Computed values

According to HSE, orthorhombic AgPdSc (Cmcm, no. 63) (+3% shear deformation between [010] and [100]) has a calculated band gap of 0.00 eV. According to r²SCAN, orthorhombic Co6GeSi2Zn3 (Cmmm, no. 65) (biaxially strained by +2% in the (001) plane) has a density of states within about 0.4 eV of the Fermi level of 0.527 states/eV per atom, an energy relative to the unstrained cell of 5.784 meV/atom and a mean in-plane stress, positive in tension of 4.810 GPa. According to GW (G₀W₀@r2SCAN), CaH4O2Br2 (C2/m) has a calculated band gap of 7.82 eV. According to r²SCAN, monoclinic BeMg2O3 (Cc, no. 9) has a lowest optical phonon at the zone centre (negative if imaginary) of 160.0 cm⁻¹.